When Cs7BaSiAs7S16 (space group P1, triclinic) is calculated with HSE06 hybrid DFT, the computed E_g is 2.10 eV. We ran r2SCAN meta-GGA on Sc4C2SbHF (space group P63mc, hexagonal) and found that its ΔE_f is -1.32 eV atom⁻¹. We ran r2SCAN meta-GGA on Ruddlesden-Popper Sr2TiO4 (space group I4/mmm) and found that its ΔE_f is -3.35 eV atom⁻¹. Experimentally, it has a formation enthalpy of -2287.4 kJ/mol (298 K). When cubic pyrochlore yttrium digermanate is calculated with HSE06 hybrid DFT, the computed smallest direct band-gap energy E_g,dir is 5.41 eV, the mass per unit volume is 5.97 g/cc and the energy above the convex hull of competing phases is 11 meV per atom. When Ca3Al2Te2O12 (space group P1) is calculated with r2SCAN meta-GGA, the modulus of rigidity (G) is 99 GPa and the E is 248 GPa. We ran r2SCAN meta-GGA on Zn2Sn3Ta2O13 (space group P-1) and found that its ΔE_f is -2.21 eV atom⁻¹. When tantalum mononitride (TaN) (space group P-62m, hexagonal) (reaction: release_N2) is calculated with the RPA on a reaction (on r2SCAN's orbitals), the energy cost of N2 loss within the random-phase approximation (RPA) is 4.19 eV per molecule. When H in an interstitial position in Sm5Pt2Sb (space group I4/mcm, tetragonal) is calculated with r2SCAN meta-GGA (remark: 4f moments left out), the binding energy of a single interstitial H atom is 1.04 eV, the volume change on inserting one H atom is 2.5 Å³ and the change in total magnetization of the cell upon insertion of one H atom is 0.00 μB. When H in an interstitial position in Y2CI2 (space group R-3m, rhombohedral) is calculated with a hydrogen-like model (on r2SCAN+rVV10's band mass) (remark: a hydrogen-like estimate), the defect donor level below the conduction band edge is 0.02 eV and the depth ΔE of the deepest defect level from the closer of E_c and E_v is 0.02 eV. We ran r2SCAN+rVV10 on Ba6BiAl(BO3)6 (space group R-3, rhombohedral) and found that its V/N is 13.7 A^3/atom. When the (10-1) SrPb2S3 surface (space group C2/m, monoclinic) is calculated with r2SCAN+rVV10, the surface formation energy is 0.41 J/m^2. We ran r2SCAN meta-GGA on V6CN (space group P312, trigonal) and found that its ΔE_f is -0.55 eV atom⁻¹. We ran a search for surface states (r2SCAN) on CuGaW2O8 (space group C2/c, monoclinic) and found that its computed total in-gap energy width of surface states is 0.00 eV, its computed intrusion of filled surface bands into the bulk gap is 0.00 eV and its computed in-gap extent of unoccupied surface states below the bulk CBM is 0.00 eV. We ran r2SCAN+rVV10 on the (10-10) MgMoN2 surface (space group P63/mmc, hexagonal) and found that its ionization potential is 3.43 eV. When Sr2HfZrO6 (space group P21/c, monoclinic) is calculated with r2SCAN meta-GGA, the modulus of rigidity (G) is 93 GPa and the E is 235 GPa. When gallium orthovanadate (GaVO4) (space group I-4, tetragonal) is calculated with HSE06 hybrid DFT, the computed E_g is 4.99 eV.